Formula  System  Theory  Remark  Result
amorphous In-Ga oxide (In:Ga = 1:1)  O atom (bonded to 3 In and 1 Ga; 3.56 Å from the defect) at an O vacancy with one H 2.4 Å away (charge -1; as H on metal; the missing O was bonded to 1 In and 2 Ga; the metals nearest to the vacant site are Ga at 1.3 Å, In at 1.9 Å, Ga at 2.2 Å, Ga at 3.6 Å and In at 3.6 Å)  r²SCAN  not checked against measurements; a learned potential made the glass; metals trap two of the electrons, and in HSE06 such forms are almost never as stable as charge +1; without the cell's charged background, about 0.2 eV higher per unit of positive charge; with the core hole its sign may differ  initial-state O 1s binding-energy shift (relative to its element's mean in the defect-free film) -0.24 eV; initial-state O 1s binding-energy shift (relative to the same atom without the defect) -0.22 eV
short-circuited Pt(111)/wurtzite Al0.67Sc0.33N(0001)/Pt(111) capacitor  8 cation planes thick, ordered alloy with zigzag chains of the rarer cation, fcc Pt strained to fit the film, single domain, with 1/3 O added for each outermost cation at its top interface, polarized away from the top interface  TASK on r²SCAN+rVV10 geometries  the same calculation in HSE06 missed its lab check; an interface reacted  electron barrier (interface that the polarization points away from) 1.93 eV; electron barrier (interface that the polarization points toward) 2.73 eV; hole barrier (interface that the polarization points away from) 2.13 eV; hole barrier (interface that the polarization points toward) 1.33 eV